First-principles data

Al<sub>2</sub>PAs in R3m, no. 160
functional: HSE06
calculated band gap: 2.1 eV

CoCdF<sub>4</sub> in Cmmm, no. 65
functional: GGA-PBE
magnetic moment per atom: 0.5 μB per atom

MnTiP2 in P-3m1
functional: PET-OMat-S (machine-learned potential)
C<sub>44</sub>: 135.2 GPa
Voigt-Reuss-Hill Poisson ratio ν<sub>VRH</sub>: 0.227
longitudinal acoustic velocity (polycrystalline average): 7.095 km s⁻¹
v<sub>t</sub> (polycrystal): 4.217 km s⁻¹
Debye temperature Θ<sub>D</sub> from the average sound velocity: 569.9 K

Al<sub>3</sub>Zr<sub>3</sub>C<sub>5</sub> in P6<sub>3</sub>/mmc, no. 194, at p = 3 GPa
functional: r²SCAN
cell volume per atom: 12 Å³/atom

CdZn3Te4 in Amm2, +2.4% uniaxial strain along [001]
functional: AM05
calculated min. direct gap: 1.059 eV

TlNa<sub>2</sub>BC<sub>2</sub> in P-6m2, no. 187
functional: PET-MAD-S 1.6 (machine-learned potential)
C<sub>11</sub>: 9.29 GPa
C<sub>12</sub>: 333.4 GPa
C<sub>13</sub>: 9.06 GPa
C<sub>33</sub>: 83.32 GPa
C<sub>44</sub>: 18.99 GPa

SnSi<sub>7</sub> in Pm, no. 6, under biaxial strain of +1.5% in the (100) plane
functional: r²SCAN
minimum optical phonon frequency ω<sub>min</sub> at the Γ point (imaginary modes negative): 63.16 cm⁻¹

NbV<sub>2</sub>TiO<sub>8</sub> in Pm, no. 6, [010], [100] shear strain component = +6.75%
functional: GGA-PBE
density of states within about 0.4 eV of the Fermi energy: 0.307 states/eV per atom
spin polarization near the Fermi level: 60.15 %
highest spin magnetic moment among all atomic sites: 1.297 μ_B
E(ε) − E(0): 5.250 meV per atom
τ: 1.481 GPa

Zn2SeTe in P3m1
functional: PET-OMat-S+D3(BJ) (machine-learned potential)
minimum optical phonon frequency ω<sub>min</sub> at the Γ point (imaginary modes negative): 36.07 cm⁻¹

cubic perovskite barium zirconium oxide
functional: LDA
CBM effective mass: 0.47 m_e

LuTaO<sub>4</sub> (lutetium orthotantalate) in P2<sub>1</sub>/c, no. 14
functional: HSE06@PBE
calculated band gap: 5.7 eV

NiCoIr<sub>10</sub>Mg<sub>4</sub>B<sub>4</sub> in P4/m, no. 83, under biaxial strain of -1.2% in the (001) plane
functional: MACE-MPA-0 (machine-learned potential)
cell volume per atom: 13 Å³/atom